Calculated properties

| Formula | Symmetry | Case | Theory | Result | observed |
|---|---|---|---|---|---|
| K5As4 | P21 | - | r²SCAN+rVV10 | formation enthalpy -0.49 eV atom⁻¹ | K5As4 (C2/m): formation enthalpy -452.7 kJ/mol, or -0.5213 eV/atom (298 K) |
| Pt2Ge5 (platinum germanide) | #15 | (100)-oriented surface | r²SCAN | surface energy per unit area 0.44 J/m2 | - |